{"compound": "ordered SnSSe0.5Te0.5", "space_group": "Pm", "method": "r²SCAN+D3(BJ)", "remark": "doubtful: the gap is so narrow that the bands may be crossed or inverted", "computed lowest direct bandgap [eV]": 0.252}
{"compound": "ordered PbS0.6Se0.2Te0.2", "space_group": "Imm2", "system": "(100) facet, film thickness 4.3 Å", "method": "HSE06", "ionization potential (IP) [eV]": 4.49}
{"compound": "Ca1 Cu2 O3", "space_group": "Pmmn", "system": "In dopant on a Ca site (In_Ca), 1 out of 8", "method": "HSE06", "mean density of states in a window of roughly ±0.4 eV centred on E_F [states/eV per atom]": 0.216}
{"compound": "Au4 Cu1 Ga2 Sr1", "space_group": "R-3m", "system": "Ag dopant on a Cu site (Ag_Cu), 1 out of 4", "method": "r2SCAN", "unit-cell edge length a [angstrom]": 4.422, "c-axis length [angstrom]": 28.07, "average nearest-neighbor distance at the 8-coordinate dopant site [angstrom]": 2.776, "ΔV/V (per-atom volumes) [%]": 1.284}
{"compound": "As1 Sb1 Te3", "space_group": "Pnma", "system": "2D slab, thickness 1 layer", "method": "rVV10", "E_f [eV atom⁻¹]": 0.08}
{"compound": "Ca1 Cu1 Pd3 Zn2", "space_group": "Fmm2", "method": "N12", "mean density of states in a window of roughly ±0.4 eV centred on E_F [states/eV per atom]": 0.348, "mixing energy relative to CaCu4Zn2 and CaPd4Zn2 in the I4/mmm structure [meV/atom]": -36.58}
{"compound": "Ac1 Se2 Tl1", "space_group": "R-3m", "system": "(11-20) facet, film thickness 6.8 Å", "method": "HSE06", "mean nearest-neighbour distance [angstrom]": 3.066, "film thickness measured between the outermost atomic centers [angstrom]": 4.413, "shortest interatomic contact [angstrom]": 2.954}
{"compound": "Ir1 Mo2 Re1 Ta4", "space_group": "Pmmm", "method": "WC", "remark": "doubtful: it includes the strain energy of another functional's geometry", "mixing energy relative to Ta4Mo3Ir and Ta4Re3Ir in the Pmmm structure [meV/atom]": -35.81}
{"compound": "Al5 Cu1 Y3", "space_group": "P-62m", "system": "(10-10) facet, film thickness 12.0 Å", "method": "PBEsol", "computed band gap [eV]": 0.00}
{"compound": "ordered Cd0.2Hg0.8Se0.6Te0.4", "space_group": "Imm2", "system": "(100) facet, film thickness 6.7 Å", "method": "HSE06", "ionization potential (IP) [eV]": 5.53}
{"compound": "CdHgAsBr", "space_group": "Pmma", "system": "sheet, 2 layers", "method": "LDA", "electron affinity (EA) [eV]": 4.71}
{"compound": "Ba1 K1 Sb1", "space_group": "P6_3/mmc", "system": "Rb dopant on a Ba site (Rb_Ba), 1 out of 12", "method": "MACE-MPA-0 (machine-learned potential)", "energy of substitution [eV]": 1.18}